Simulation summary

formula & symmetry & system & functional & result \\
\hline
vaterite calcium carbonate (Ama2 model) & - & - & PBE & maximum first-shell bond length around calcium 2.443 Å \\
Cd$_{4}$TiCaSb$_{4}$ & P2/m & under uniaxial strain of -2.4% in the [010] direction & PBEsol & maximum first-shell bond length around calcium 3.883 Å; strain averaged over the two transverse directions 1.066 % \\